First-principles data

formula	case	method	remark	result
gaseous MoCl5(SMe)	name: pentachloro(methanethiolato)molybdenum	binary-encounter-Bethe (BEB) theory on Hartree-Fock orbitals with an ωB97M-V threshold	not checked against measurements; its ionization threshold is unsure; spin-contaminated	total electron-impact ionization cross section at 10 eV 0.0594 Å²; total electron-impact ionization cross section at 12 eV 0.306 Å²; total electron-impact ionization cross section at 15 eV 2.69 Å²; total electron-impact ionization cross section at 20 eV 8.60 Å²; total electron-impact ionization cross section at 30 eV 16.7 Å²; total electron-impact ionization cross section at 50 eV 23.4 Å²
lone Al adatom on biaxially stretched single-layer WS$_{2}$ (3% tensile strain)	-	r2SCAN+rVV10	the program warned about an electronic state; may depend on the cell and k-mesh	nearest S neighbor distance in the transition-state geometry of the most favorable hop 2.57 angstrom; transition-state height above the clean surface's topmost atom, for the lowest-barrier hop 1.92 angstrom; Bader charge at the transition state of the lowest-barrier hop 0.93 e; abs(μ$_{spin}$) on the adatom (Hirshfeld, easiest-hop saddle) 0.00 μB
near-interface V_Si in a SiO$_{2}$/Si$_{0.5}$Ge$_{0.5}$(001) stack (Si$_{0.5}$Ge$_{0.5}$ strained to Si)	0.9 Å into the Si0.5Ge0.5 from interface 1, at a site bonded to 1 Ge + 2 O + 1 Si, Fermi level at the VBM of Si0.5Ge0.5, against Si	HSE06	one site in one model; not checked against measurements	defect formation energy E$_{f}$ for q = -2 3.20 eV
wurtzite AlN	Hf–B defect pair ($\mathrm{Hf_{Al}}$–$\mathrm{B_{Al}}$), charge +1, C1 symmetry, local vibrational mode: the 2nd highest of 2, mostly of atoms other than the defect's B, in a phonon gap	HSE06 at r2SCAN's lattice	its lab check passed, but had no case like this	harmonic frequency ω 591 cm-1